Simulation summary

According to PBEsol ΔSCF on HSE06 geometries, the mean line of the regular Ge atoms inside the amorphous GeO2 in a stack of GeO2 on Ge(111) (remark: one small model of the interface; includes this model's interface dipole) has a difference of the Ge 2p binding energy from that of gaseous GeH4 (the solid's counted from the valence band maximum of Ge, and the gas's from the vacuum level) of -5.17 eV.
According to HSE06 ΔSCF, the mean line of the regular Ge atoms inside the Ge in a stack of pseudomorphic Ge on Si(001) (remark: one small model of the interface) has a difference of the Ge 2p binding energy from that of gaseous GeH4 (the solid's counted from the valence band maximum of Ge, and the gas's from the vacuum level) of -7.30 eV.